Computed values

We ran PBE0-D3(BJ) on the gas-phase reaction In(tBu)Cl2 → InCl2 + tBu and found that its reactant In-C distance to the leaving group is 2.181 Å, its total Wiberg-Mayer bond order to the leaving ligand is 0.78, its relaxed stretching force constant of the bond being broken is 161 N/m, its Bader charge of the leaving ligand in the reactant is -0.19 e and its unrelaxed electronic dissociation energy is 242 kJ/mol.
We ran LAK on r2SCAN geometries on a Zn atom (bonded to 4 O; 4.00 Å from the defect) at an O vacancy holding two H (charge 0; as two H on metals; the missing O was bonded to 2 In and 2 Zn; nearest metals Zn at 1.9 Å, Zn at 2.3 Å, In at 2.4 Å, In at 2.6 Å and Zn at 2.7 Å) in indium zinc oxide (amorphous, 1 In per 3 Zn) (remark: such values missed their lab check; a learned potential made the glass; includes a lasting rearrangement of the glass) and found that its C_Q(⁶⁷Zn) is 14.1 MHz.